{"compound": "CoNiP2", "space_group": "Pmc21, orthorhombic", "method": "r²SCAN", "enthalpy of formation [eV atom⁻¹]": -0.4}
{"compound": "LaRhGa6", "space_group": "P4/mmm, tetragonal", "method": "r²SCAN", "enthalpy of formation [eV atom⁻¹]": -0.6}
{"compound": "C11H19NO", "space_group": "P21, monoclinic", "method": "r²SCAN+rVV10", "enthalpy of formation [eV atom⁻¹]": -0.2}
{"compound": "Sr2ZnHfSe5", "space_group": "Cmc21, orthorhombic", "method": "r²SCAN+rVV10", "enthalpy of formation [eV atom⁻¹]": -1.7}
{"compound": "CaPt2AlGe", "space_group": "P4/nmm, tetragonal", "method": "r²SCAN", "enthalpy of formation [eV atom⁻¹]": -1.0}
{"compound": "KMgNpTe3", "space_group": "P21/m", "method": "r²SCAN+rVV10", "enthalpy of formation [eV atom⁻¹]": -1.3}
{"compound": "MgTiIn2", "space_group": "P4/mmm, tetragonal", "method": "r²SCAN", "enthalpy of formation [eV atom⁻¹]": -0.1}
{"compound": "Sc4Pt2Ga5", "space_group": "P2/m, monoclinic", "method": "r²SCAN", "enthalpy of formation [eV atom⁻¹]": -0.8}